A neutral B vacancy in HZn2BO4 (space group P21) (32-atom cell) was studied in DFT (LDA), where its total spin moment per cell equals 1 Bohr magnetons and its maximum atom-resolved spin moment equals 0.733 Bohr magnetons.

A neutral tungsten vacancy (V$_{W}$) (next to 3 S and 3 Se) in hexagonal MoW$_{3}$S$_{6}$Se$_{2}$ (space group P$\bar{6}$m2) (36-atom supercell) was studied in mBEEF (remark: doubtful), where its total spin moment per cell equals 0.190 Bohr magnetons and its maximum atom-resolved spin moment equals 0.063 Bohr magnetons.

A substitutional palladium impurity at the silicon site (Pd$_{Si}$) in hexagonal silica (space group P6$_{3}$22) (1 out of 12) was studied in HLE17, where its total spin moment per cell equals 4 Bohr magnetons and its maximum atom-resolved spin moment equals 1.690 Bohr magnetons.

A neutral As vacancy in Al2BP2As (space group P3m1) (54-atom cell) was studied in DFT (LDA) (remark: doubtful: the moment doesn't fit the electron count, so bands are partly filled on this k-mesh), where its total spin moment per cell equals 0.544 Bohr magnetons and its maximum atom-resolved spin moment equals 0.133 Bohr magnetons.

Within DFT (r2SCAN), a substitutional bromine impurity at the oxygen site (Br$_{O}$) in tetragonal zircon BVO (1 out of 24) is found to have a total spin moment per cell of 1 Bohr magnetons and a maximum atom-resolved spin moment of 0.700 Bohr magnetons.

Within DFT-PBEsol, a neutral Bi interstitial in Sr2AuBiO6 (space group C2/m) (50-atom cell) is found to have a total spin moment per cell of 1 Bohr magnetons and a maximum atom-resolved spin moment of 0.140 Bohr magnetons.

Within DFT (r2SCAN), a substitutional nitrogen impurity at the oxygen site (N$_{O}$) (3-fold site) in a sheet of MnTeMoO$_{6}$ (1 out of 24) (remark: not the ground state) is found to have a total spin moment per cell of 19 Bohr magnetons and a maximum atom-resolved spin moment of 4.331 Bohr magnetons.

Within DFT-PBEsol, a substitutional titanium impurity at the calcium site (Ti$_{Ca}$) in brownmillerite dicalcium aluminate (1 out of 8) is found to have a total spin moment per cell of 2 Bohr magnetons and a maximum atom-resolved spin moment of 1.370 Bohr magnetons.